DFT results

With r²SCAN on HSE06 geometries, we obtain for a substitutional Pt dopant (Pt$_{\mathrm{Si}}$) in silicon (Si) (charge -1, spin 1/2, about C1 symmetry) (remark: not the lowest state that a search found; the ground state is unsure) a net spin on all the Pt atoms of 0.21 electrons and a net spin on all the Si atoms of 0.79 electrons. With HSE06 on r²SCAN geometries, we obtain for a Ga atom (neighbours O at 1.82, 1.83, 1.86 and 1.92 Å; nearest metal Zn at 3.03 Å; 2.09 Å from the defect) at an O vacancy (charge +2; the missing O was bonded to 1 In, 2 Ga and 1 Zn; nearest metals Ga at 2.1 Å, Ga at 2.2 Å, In at 2.7 Å, Ga at 3.0 Å and Zn at 3.1 Å) in amorphous indium gallium zinc oxide with an atomic ratio of In:Ga:Zn = 2:1:1 (remark: such values missed their lab check; a learned potential made the glass; includes a lasting rearrangement of the glass) a quadrupole coupling C_Q of ⁷¹Ga of 12.6 MHz and a field-gradient asymmetry η of 0.57. With rev-vdW-DF2, we obtain for BHN(C(CH3)(NCH3))(CH3) adsorbed on Ru(0001) a longest N-C bond length within the adsorbate of 1.51 Å and a C-C bond length within the adsorbate of 1.52 Å. Calculations on the gas-phase dissociation Ga(CH2SiMe3)Cl2⁺ → GaCl2⁺ + CH2SiMe3 with ωB97M-V//ωB97X-D3(BJ) (remark: not checked against measurements) yield a dissociation energy at 0 K of 1.99 eV. Calculations on interstitial W in ferroelectric LiTaO3 (space group R3c) with DFT-HSE06 (remark: a lower state may be missing; spin-orbit coupling matters here, and is left out; less sure for a partly filled d or f shell; the host's gap is unsure; the guest may have taken a host atom's site; this method missed its lab check) yield a transition level above valence band (+5/+4) of 3.39 eV, a transition level below conduction band (+5/+4) of 2.10 eV, a transition level above valence band (+4/+3) of 3.86 eV and a transition level below conduction band (+4/+3) of 1.63 eV. With ωB97X-D3(BJ), we obtain for the transition state of the gas-phase silylation Al(CH3)2Cl + SiHCl3 → Al(SiCl3)(CH3)Cl + CH4 (singlet path) a Al-C distance (breaking bond) of 2.08 Å, a Al-C Mayer bond order (breaking bond) of 0.71, a H-Si distance (breaking bond) of 1.84 Å, a H-Si Mayer bond order (breaking bond) of 0.40, a Al-Si distance (forming bond) of 2.64 Å and a Al-Si Mayer bond order (forming bond) of 0.36. With DFT-r2SCAN, we obtain for an O atom (bonded to 2 In and 2 Zn; 3.58 Å from the defect) at an O vacancy (charge +2; the missing O was bonded to 4 In; nearest metals In at 2.3 Å, In at 2.3 Å, In at 2.3 Å, In at 2.5 Å and In at 3.3 Å) in amorphous indium-zinc oxide (1:1 In:Zn) (remark: such values missed their lab check; a learned potential made the glass; the structure isn't a minimum in HSE06; includes a lasting rearrangement of the glass) a quadrupole coupling C_Q of ¹⁷O of 3.11 MHz and a field-gradient asymmetry η of 0.89. Calculations on the reaction cyclo[CH2CH2CH2CHCH]* → cyclo[CH2CH2CHCHCH]* + H* on Al/Ni-terminated NiAl(110) with RPBE//rev-vdW-DF2 (remark: the reactant is unbound in this method, so this means little) yield an activation barrier from the adsorbed reactant of 1.50 eV.